Task: estimate the PET-OMAD-S+D3(BJ) (machine-learned potential) result for ordered Sb2S1.5Se1.5 (space group Pm, #6).
Answer: bulk modulus 43 GPa

Task: estimate the DFT (PBE) result for GaAs (space group Pa-3, #205) (with the lattice vectors of InAs).
Answer: bulk modulus 19 GPa
Measurements on unstrained GaAs (F-43m) find a bulk modulus of 76.9 GPa (extrapolated to 0 K).

Task: estimate the MACE-MPA-0 (machine-learned potential) result for PtNi4Cu5 (space group P4/mmm).
Answer: bulk modulus 163 GPa

Task: estimate the DFT (PBE) result for SnMgN2 (space group P3m1, #156) (with the lattice vectors of MgGeN2).
Answer: bulk modulus 220 GPa